First-principles data

monoclinic Pt₂Ni₆GeSi₇ (Pm)
functional: LDA
average DOS within approximately ±0.4 eV of the Fermi level: 0.305 states/eV per atom

Pb9Si7 (Cm), on the lattice of Sn9Si7
functional: AM05
average DOS within approximately ±0.4 eV of the Fermi level: 0.469 states/eV per atom

hexagonal NbMo₃S₈ (P6̄m2)
functional: PBE
remark: doubtful
average DOS within approximately ±0.4 eV of the Fermi level: 0.187 states/eV per atom

tetragonal Ba₃ZrPb₂O₉ (P4/mmm)
functional: PBEsol
remark: doubtful
average DOS within approximately ±0.4 eV of the Fermi level: 0.049 states/eV per atom

orthorhombic WSbO₅ (Pnma)
functional: PBEsol
average DOS within approximately ±0.4 eV of the Fermi level: 0.239 states/eV per atom

Ag7Cu5Sn3Sb (Pmm2), +1.12% shear strain between [001] and [010]
functional: LDA
average DOS within approximately ±0.4 eV of the Fermi level: 0.265 states/eV per atom

Sr3NbTi2O9 (P4/mmm), -3% biaxial strain in the (001) plane
functional: PBE
remark: doubtful
average DOS within approximately ±0.4 eV of the Fermi level: 0.176 states/eV per atom

monoclinic Ni₄B₃ (C2/c)
functional: PBEsol
average DOS within approximately ±0.4 eV of the Fermi level: 0.431 states/eV per atom

monoclinic W₂Mo₅CrN₈ (Pm), -1% uniaxial strain along [010]
functional: PBE
average DOS within approximately ±0.4 eV of the Fermi level: 0.430 states/eV per atom

cubic MgAl (Fd3̄m)
functional: rSCAN
average DOS within approximately ±0.4 eV of the Fermi level: 0.441 states/eV per atom

monoclinic Zr₃CoNi₄Si₄ (Pm), on the lattice of Ti3CoNi4Si4
functional: r²SCAN
average DOS within approximately ±0.4 eV of the Fermi level: 0.559 states/eV per atom

trigonal Ni₅Cu₃In₄ (P3m1), +2% uniaxial strain along [0001]
functional: LDA
average DOS within approximately ±0.4 eV of the Fermi level: 0.556 states/eV per atom

tetragonal SnPb₅Ge₆ (P4̄m2)
functional: r²SCAN
remark: doubtful
average DOS within approximately ±0.4 eV of the Fermi level: 0.143 states/eV per atom

monoclinic RhPt₃O₈ (P2/m)
functional: PBE
remark: doubtful
average DOS within approximately ±0.4 eV of the Fermi level: 0.341 states/eV per atom
spin polarization near the Fermi level: -18.93 %

monoclinic Ge₃Si₂C (Cm), +4.5% shear strain between [001] and [010]
functional: PBEsol
remark: doubtful: the cells may differ in a second way, such as a distortion that only some of them made, so their differences needn't come from the stated change
average DOS within approximately ±0.4 eV of the Fermi level: 0.103 states/eV per atom
E(ε) − E(0): 4.913 meV atom⁻¹

trigonal NbMo₂ReS₈ (P3m1), -1.5% biaxial strain in the (0001) plane
functional: rev-vdW-DF2
average DOS within approximately ±0.4 eV of the Fermi level: 0.400 states/eV per atom
spin polarization near the Fermi level: 3.60 %
E(ε) − E(0): 6.397 meV atom⁻¹
average in-plane normal stress (+ tensile, − compressive): -3.398 GPa